{"compound": "tetragonal gallium aluminum antimonide (GaAl₅Sb₆)", "space_group": "No. 115", "method": "SCAN+rVV10", "volume [Å³/atom]": 29.1}
{"compound": "VPtAl", "space_group": "F-43m", "method": "HSE06", "lattice constant a [Å]": 5.833, "density [g/cm³]": 9.137, "mean distance to the nearest neighbour [Å]": 2.526, "mean distance from V to its 4 nearest neighbours [Å]": 2.526}
{"compound": "orthorhombic In₃AlP₃As", "space_group": "No. 38", "system": "(010)-plane biaxial strain: -2.4%", "method": "PBEsol", "remark": "without LO-TO splitting", "top optical phonon [cm-1]": 407}
{"compound": "rhombohedral rubidium beryllium phosphide (Rb₄BeP₂)", "space_group": "No. 166", "method": "r2SCAN+D3(BJ)-ATM", "mean electron mass [m_e]": 0.33}
{"compound": "triclinic Bi₂Sb₄O₈Se", "space_group": "No. 2", "method": "r2SCAN", "volume [Å³/atom]": 19.5}
{"compound": "rhombohedral Ga₄AlN₄Sb", "space_group": "No. 160", "method": "PBEsol", "volume [Å³/atom]": 14.0}
{"compound": "Ti6PdCu", "space_group": "Pm-3", "method": "r2SCAN", "density [g/cm³]": 6.019, "mean distance to the nearest neighbour [Å]": 2.565, "lattice constant a [Å]": 5.015, "mean distance from the Cu site to its 12 nearest neighbours [Å]": 2.799}
{"compound": "rhombohedral ScAsO₃", "space_group": "No. 160", "method": "LDA", "mean electron mass [m_e]": 1.05}
{"compound": "Pb2SSe", "space_group": "I-42d", "method": "PBEsol", "remark": "without LO-TO splitting", "top optical phonon [cm-1]": 189}
{"compound": "TaAlW2", "space_group": "Fm-3m", "method": "LDA", "density of states within about 0.2 eV of the Fermi level [states/eV per atom]": 0.881, "mean Fermi velocity [10⁵ m/s]": 4.535}
{"compound": "monoclinic titanium niobium selenide (TiNbSe₄)", "space_group": "No. 10", "system": "(001)-plane biaxial strain: +1%", "method": "HSE06+D3(BJ)", "remark": "without LO-TO splitting", "top optical phonon [cm-1]": 337}
{"compound": "rhombohedral HgAl₄As₄Se", "space_group": "No. 160", "method": "r2SCAN", "volume [Å³/atom]": 23.9}
{"compound": "CrB-type CaSi", "system": "-2% strain applied along the [100] axis", "method": "HSE06", "calculated band gap [eV]": 0.00}
{"compound": "Zn2Hg2SeS3", "space_group": "P1", "system": "on the lattice of Zn2Cd2SeS3", "method": "SevenNet-0 (machine-learned potential)", "lowest optical phonon at the zone centre (negative if imaginary) [cm⁻¹]": 22.96}
{"compound": "rhombohedral PbGe₂Si₃N₈", "space_group": "No. 166", "method": "ωB97X", "calculated band gap [eV]": 6.84}
{"compound": "hexagonal Ti₄Al₃ intermetallic", "space_group": "No. 191", "method": "EAM (force field)", "remark": "doubtful: it relaxed to a cell whose proportions differ from the given one's by over 8%", "lowest optical phonon at the zone centre (negative if imaginary) [cm⁻¹]": 117.4}